Computed values

The (001) facet of Ga2AlAsSe3 [Cm] was studied in band alignment in G0W0 (on r2SCAN's bands) (remark: from the mean of two faces 0.7 eV apart), where its ionisation energy by G0W0 equals 6.53 eV and its electron affinity by G0W0 equals 4.76 eV.
Within r2SCAN+U, Ba3Fe10SnO20 [C2/m] is found to have a largest atomic moment of 3.97 μB, a magnetisation of 0.00 T and a lead of parallel spins over the best other order of -266 meV per magnetic atom.
Within DFT-HSE06, KSnO2 [P-1] is found to have a computed least direct gap of 3.84 eV and a computed band gap with spin-orbit coupling of 3.63 eV.
Within DFT-r2SCAN, YB2C2 [P4/mbm] is found to have a volume of 10.2 Å³/atom.